Computed values

Within RPBE//rev-vdW-DF2, an adlayer of NH on Si-terminated C49-TiSi2(021) (axes a < c < b) (1.36 nm² cell) (remark: not checked against measurements; the surface itself rearranges; lies above a mixture of thinner and denser layers in rev-vdW-DF2) is found to have an E<sub>f</sub> per adsorbate at 9.6 nm⁻² (average, referenced to NH<sub>3</sub>(g) and H<sub>2</sub>(g)) of -0.06 eV and an E<sub>f</sub> per adsorbate at 11.1 nm⁻² (average, referenced to NH<sub>3</sub>(g) and H<sub>2</sub>(g)) of 0.00 eV. Within r²SCAN+rVV10, the etch step (*Si)(*SiH)2SiH + MeOH(g) → (*Si)(*SiH)2Si(OCH3) + H2(g) (MeOH replacing H) on H-covered Si(110) with one adatom bound to each topmost Si (1.25 nm² cell) is found to have a ZPE(TS) − ZPE(adsorbed reactant) of -0.11 eV, a ZPE correction to the transition-state energy relative to the separated reactants of -0.09 eV, a vibrational zero-point correction to ΔE<sub>ads</sub> of the unreacted molecule of 0.03 eV and a vibrational zero-point energy of the separated products relative to that of the separated reactants of -0.19 eV. Within PBE0-D3(BJ), gaseous CoCp(chd) (chd: 1,3-cyclohexadiene) is found to have a shortest Co-C distance, centre to ligand of 1.953 angstrom, a maximum Co-C distance between the central atom and its ligands of 2.098 angstrom, a partial charge on the central Co from IAO population analysis of 0.85 e and a Q<sub>Bader</sub> of the central Co of 0.66 e. [CrO<sub>2</sub>F<sub>3</sub>]⁻(aq) (trigonal bipyramidal, singlet) was studied in B3LYP-D4/C-PCM with no outer waters, where its maximum harmonic vibrational wavenumber equals 1051 1/cm. Within RPBE, IrO<sub>2</sub> (space group P4<sub>2</sub>/mnm) (rutile-type structure, in tension along [100], other stresses relaxed) is found to have a true tensile stress at 1% strain of 1.20 GPa, a true tensile stress at 2.5% strain of 3.06 GPa, a true tensile stress at 5% strain of 6.42 GPa, a true tensile stress at 7.5% strain of 10.1 GPa, a true tensile stress at 10% strain of 14.2 GPa and a true tensile stress at 12.5% strain of 18.8 GPa. Within HSE06 on r²SCAN geometries, a Zn atom (bonded to 5 O and 1 H; to 5 O without the defect; 1.75 Å from the defect) at an O vacancy holding two H (charge 0; as two H on metals; the missing O was bonded to 1 In, 1 Ga and 1 Zn; nearest metals Zn at 2.1 Å, In at 2.1 Å, Zn at 2.7 Å, Ga at 3.0 Å and Ga at 3.1 Å) in amorphous InGaZnO<sub>4</sub> generated with a cooling rate of 3 K/ps (remark: such values missed their lab check; a learned potential made the glass) is found to have a ⁶⁷Zn NQCC (C_Q) of -17.4 MHz. the reaction Ti(CH3CH(CH3)O)2(NH)* → Ti(CH3CH(CH3)O)2N* + H* on N/Ti-terminated TiN(100) was studied in r²SCAN+rVV10//rev-vdW-DF2 (remark: this method puts whole depositions too far uphill), where its reaction energy at infinite separation of the adsorbed species equals 0.55 eV. An yttrium substitutional (Y<sub>Ge</sub>) in Ge (charge +1, Y relaxed off the site) was studied in r²SCAN, where its minimum yttrium–germanium separation within the combined coordination environment of Y and its starting site equals 2.69 angstrom, its Y–Ge distance for the 2nd nearest Ge atom among the neighbors of Y and of its initial site equals 2.76 angstrom and its d(Y–Ge) for the 3rd–4th closest Ge atoms among the neighbours of Y and of its original site equals 2.85 angstrom. A nitrogen–phosphorus defect pair (N<sub>O</sub>–P<sub>Si</sub>) in low quartz (SiO<sub>2</sub>) (charge +1, spin 1/2, about C1 symmetry, nucleus: Si with 3 O at 1.60 Å and 1 N at 1.75 Å, 1.75 Å from the atom with the most spin) was studied in PBEsol on HSE06 geometries, where its site spin magnetisation (Voronoi-cell integration) equals -0.001 electrons. the gas-phase dissociative ionization e⁻ + CF3CH=CF2 → CF3CCF2⁺ (rearranged) + H + 2 e⁻ (parent molecule: 1,1,3,3,3-pentafluoropropene) was studied in r²SCAN-D4//ωB97X-D3(BJ), where its 0 K thermochemical threshold energy equals 12.45 eV. Within PBE0-D3(BJ)//ωB97X-D3(BJ), the electron-induced heterolytic cleavage CH<sub>2</sub>OH → HCHO⁺ + H⁻ in the gas phase (parent molecule: hydroxymethyl radical) (remark: not checked against measurements) is found to have a 0 K thermochemical threshold energy of 11.44 eV. Within transition-state theory with Eckart tunneling on ωB97M-V//ωB97X-D3(BJ) (ωB97X-V for some structures), the vapor-phase oxidative addition (OA) step Ru(C<sub>6</sub>H<sub>6</sub>) + CH<sub>3</sub>OH → RuH(C<sub>6</sub>H<sub>6</sub>)(CH<sub>3</sub>O) (remark: this method missed its lab check on rates; needs a change of spin, so may be far slower; may be far slower at low pressure) is found to have a log10 of the singlet-channel high-pressure limiting rate coefficient in cm³ molecule⁻¹ s⁻¹ at 100 °C of -15.7, a log10 of the singlet-channel high-pressure limiting rate coefficient in cm³ molecule⁻¹ s⁻¹ at 200 °C of -15.5, a log10 of the singlet-channel high-pressure limiting rate coefficient in cm³ molecule⁻¹ s⁻¹ at 300 °C of -15.4 and a log10 of the singlet-channel high-pressure limiting rate coefficient in cm³ molecule⁻¹ s⁻¹ at 400 °C of -15.2.